According to optB88-vdW//rev-vdW-DF2, the reaction Al(acac)(CH3)* → Al(acac)* + CH3* on Rh(211) (acac: acetylacetonate) (remark: this method puts whole depositions too far uphill) has a surface reaction energy ΔE, each adsorbate in its own cell of -0.41 eV.
At the optB88-vdW//rev-vdW-DF2 level, the RuH(PF3)* ⟶ RuH* + PF3* dissociation on the mixed Ru/Si-terminated (110) facet of RuSi (CsCl type) (remark: this method puts whole depositions too far uphill) shows a surface reaction energy ΔE, each adsorbate in its own cell of 0.38 eV.
At the RPBE//rev-vdW-DF2 level, H2(ads) + F(ads) → HF(ads) + H(ads) on Al-terminated Al3Ti(110) (remark: not checked against measurements) shows a surface reaction energy ΔE, each adsorbate in its own cell of 1.11 eV.
According to rev-vdW-DF2//r2SCAN+rVV10, the reaction O-H* + Ru(acac)3 → O-Ru(acac)2* + Hacac (Ru(acac)3 = tris(acetylacetonato)ruthenium) at a full inhibitor layer of acetic acid (bound by AcOH + OH* → C2H3O2* + H2O; 3.4 per nm²) on a-SiO2 with an OH site density of 4.1 sites/nm² (lateral cell area: 1.45 nm²) (remark: not checked against measurements; one patch of a glass that a learned potential made; the slab has a lower form) has a reaction energy to the adsorbed products, relative to the separated reactants of 0.81 eV and an overall reaction energy, separated reactants to separated products of 1.04 eV.
According to r2SCAN+rVV10//rev-vdW-DF2, CH3CH2O(ads) → CH3CHO(ads) + H(ads) on the Mo(110) surface (remark: not checked against measurements) has a surface reaction energy ΔE, each adsorbate in its own cell of -0.21 eV.
According to r2SCAN+rVV10, the reaction O-H* + PH3 → O-PH2* + H2 on a-Si2N2O (NH2: 1.7 nm⁻², OH: 3.4 nm⁻², NH: 3.4 nm⁻²) (lateral cell area: 1.18 nm²) (remark: not checked against measurements; its edge-sharing tetrahedra may be unusually reactive; one patch of a glass that a learned potential made; the slab has a lower form) has an overall reaction energy, separated reactants to separated products of 0.17 eV.
At the rev-vdW-DF2//r2SCAN+rVV10 level, the reaction Ru(EtCp)(dmpd) → C14H19Ru* + H* (by C-H scission; Ru(EtCp)(dmpd) = (2,4-dimethylpentadienyl)(ethylcyclopentadienyl)ruthenium) at a full inhibitor layer of (dimethylamino)trimethylsilane (bound by SiMe3(NMe2) → SiC5H14N* + ½ H2; 1.9 per nm²), less one molecule per cell, on clean (0001) surface of ruthenium (lateral cell area: 1.57 nm²) (remark: not checked against measurements) shows a reaction energy to the adsorbed products, relative to the separated reactants of -1.87 eV.
According to r2SCAN+rVV10//rev-vdW-DF2, the reaction Ru(C6H6)* → Ru(cyclo[CCHCHCHCHCH])* + H* on Al-terminated RuAl(100) (remark: this method puts whole depositions too far uphill) has a surface reaction energy ΔE, each adsorbate in its own cell of 1.23 eV.
According to ωB97M-V//r2SCAN+rVV10, the reaction O-H* + Ru(tmm)(CO)3 → O-Ru(CO)3(tmm·H)* (Ru(tmm)(CO)3 = tricarbonyl(trimethylenemethane)ruthenium) at a full inhibitor layer of bis(dimethylamino)dimethylsilane (bound by SiMe2(NMe2)2 + H* → SiC4H12N* + C2H7N; 3.1 per nm²), less one molecule per cell, on amorphous Ta2O5 with 4.7 OH per nm² (1.27 nm² cell) (remark: not checked against measurements; one patch of a glass that a learned potential made; the slab has a lower form) has a reaction energy to the adsorbed products, relative to the separated reactants of -0.60 eV.
At the rev-vdW-DF2 level, Al(CH3)2Cl2* → Al(CH3)2Cl* + Cl* on the Al-terminated Al3Ta(110) surface (remark: this method puts whole depositions too far uphill) shows a surface reaction energy ΔE, each adsorbate in its own cell of -0.22 eV.
At the RPBE//rev-vdW-DF2 level, the reaction of adsorbed Al(CH3CH(CH2)CH3)3 with adsorbed TiBr4 to form adsorbed Al(CH3CH(CH2)CH3)3Br and TiBr3 on the Al-terminated (110) surface of γ-TiAl (remark: this method puts whole depositions too far uphill; may include the slab's own magnetism) shows a surface reaction energy ΔE, each adsorbate in its own cell of -0.29 eV.
At the optB88-vdW//rev-vdW-DF2 level, the reaction cod* + O* → cyclo[CH2CH2CHCHCH2CHCHCH]* + OH* on Cu(111) (cod: 1,5-cyclooctadiene) (remark: not checked against measurements) shows a surface reaction energy ΔE, each adsorbate in its own cell of -0.03 eV.
According to r2SCAN+rVV10, the reaction C5H13O2Si* + H2O → C5H14O3Si + H* at a full inhibitor layer of trimethoxy(propyl)silane (bound by Si(nPr)(OMe)3 + H* → SiC5H13O2* + CH4O; 2.5 per nm²) on a-HfO2 with an OH site density of 6.7 sites/nm² (lateral cell area: 1.19 nm²) (remark: this method missed its lab check on layers' densities and losses; one patch of a glass that a learned potential made) has a reaction energy to the adsorbed products, relative to the separated reactants of -0.22 eV, an overall reaction energy, separated reactants to separated products of 1.14 eV and a desorption energy of the gaseous by-product of 1.36 eV.
At the RPBE//rev-vdW-DF2 level, the elementary step CH3Cl* + * → CH3* + Cl* on tetragonal MoSi2(112) with Si termination (remark: not checked against measurements) shows a surface reaction energy ΔE, each adsorbate in its own cell of -2.37 eV.
According to RPBE//r2SCAN+rVV10, the etch step *WCl + *Cl → WCl2(g) (the W is an adatom, and takes Cl from the terrace) on W(110) with its terrace covered by 0.9 Cl per nm² (lateral cell area of 1.13 nm²) (remark: not checked against measurements) has a ΔE_rxn (to adsorbed products) of 0.06 eV.
According to RPBE//rev-vdW-DF2, the reaction CN* → C* + N* on N-terminated ε-TaN(10-11) (remark: not checked against measurements) has a surface reaction energy ΔE, each adsorbate in its own cell of 0.07 eV.
At the rev-vdW-DF2 level, the reaction SiH3N(C(CH3)(NCH3))(CH3)* → Me-amd* + SiH3* on Sc/Si-terminated ScSi(010) (axes c < a < b) (Me-amd: N,N'-dimethylacetamidinate) (remark: not checked against measurements; the program warned about an electronic state) shows a surface reaction energy ΔE, each adsorbate in its own cell of -0.88 eV.
At the r2SCAN+rVV10 level, the reaction [CHO2]* + Ru(EtCp)2 → EtCp* + [CHO2]Ru(EtCp) (Ru(EtCp)2 = bis(ethylcyclopentadienyl)ruthenium) at a full inhibitor layer of HCOOH (bound by HCOOH + NH2* → CHO2* + NH3; 4.3 per nm²) on a-Si3N4 surface bearing 4.3 NH2 groups and 4.3 NH groups per nm² (lateral cell area: 1.16 nm²) (remark: not checked against measurements; its edge-sharing tetrahedra may be unusually reactive; one patch of a glass that a learned potential made; the slab has a lower form) shows a reaction energy to the adsorbed products, relative to the separated reactants of 2.13 eV and an overall reaction energy, separated reactants to separated products of 3.20 eV.
According to r2SCAN+rVV10//rev-vdW-DF2, CHNH* -> CNH* + H* on δ-Ni2Si(100) with Ni termination, in the b < a < c setting (remark: not checked against measurements) has a surface reaction energy ΔE, each adsorbate in its own cell of 0.26 eV.
At the optB88-vdW//rev-vdW-DF2 level, MoO2(NH2)Br* → MoO2(HBr)(NH)* on the Mo/N-terminated β-Mo2N(001) surface (remark: this method puts whole depositions too far uphill) shows a surface reaction energy ΔE, each adsorbate in its own cell of 2.79 eV.
At the HSE06-D3(BJ)//r2SCAN+rVV10 level, the reaction O-H* + MoO2Cl2 → O-MoO2Cl* + HCl at a full inhibitor layer of butanoic acid (bound by nPrCOOH + OH* → C4H7O2* + H2O; 4.5 per nm²) on a-Al2O3 with an OH site density of 7.2 sites/nm² (lateral cell area: 1.11 nm²) (remark: not checked against measurements; one patch of a glass that a learned potential made; the slab has a lower form) shows an overall reaction energy, separated reactants to separated products of 1.38 eV.
At the rev-vdW-DF2 level, breakdown of CH3N(C)CHC already adsorbed on nickel (111) into CH3NC* and CHC* (remark: not checked against measurements) shows a surface reaction energy ΔE, each adsorbate in its own cell of 0.00 eV.
According to optB88-vdW//rev-vdW-DF2, the reaction H2* + F* → HF* + H* on Si-terminated Mo3Si(110) (remark: not checked against measurements) has a surface reaction energy ΔE, each adsorbate in its own cell of 1.33 eV.
According to rev-vdW-DF2, the reaction Al(iPr-amd)(C2H5)2* → Al(C2H5)2* + iPr-amd* on Al-terminated θ-CuAl2(001) (iPr-amd: N,N'-diisopropylacetamidinate) (remark: this method puts whole depositions too far uphill) has a surface reaction energy ΔE, each adsorbate in its own cell of -0.27 eV.